Simulation summary

Formula	Space group	Case	Theory	Calculated smallest direct gap [eV]	Elastic strain energy [meV per atom]	Average in-plane stress (tensile positive) [GPa]
Ga5Al2As4Sb3	R3m	-1% biaxial strain in the (10-10) plane	HSE06	0.285	2.292	-1.437